Calculated properties

Q: What does GW (G0W0@r2SCAN) give for ReTe2 [P-1]?
A: The calculated E$_{g}$ is 0.99 eV.

Task: estimate the r2SCAN+U shifted to the HSE06 gap result for Na2V(CO3)(PO4) [P21].
Answer: long-wavelength refractive index 1.61, optical dielectric constant 2.61, optical constant n at 589 nm 1.64, long-wavelength birefringence 0.080, birefringence at 589 nm 0.081 and V-number 39